1. TaTeCl9 in C2/c, Zr on Ta's site: r2SCAN+rVV10, against HSE06's band edges acceptor CTL w.r.t. VBM 1.70 eV, energy separation between the deepest defect level and the nearest band edge 1.70 eV
2. scheelite-type NaTcO4 in I41/a: r2SCAN+rVV10 total magnetic moment per atom 0.00 μB per atom
3. tetragonal Cu2 S2 Tl1 in #139: r2SCAN density 6.83 g/cc, energy relative to the most stable decomposition products -12 meV/atom, cohesive energy E$_{c}$ 3.51 eV atom⁻¹, total DOS at the Fermi energy 0.51 per eV per atom
4. orthorhombic O3 Si1 Sr1 in #19, (001) facet: r2SCAN electron affinity E$_{ea}$ calculated with a semilocal XC functional 0.59 eV, ionization energy (IE) calculated with a semilocal XC functional 6.03 eV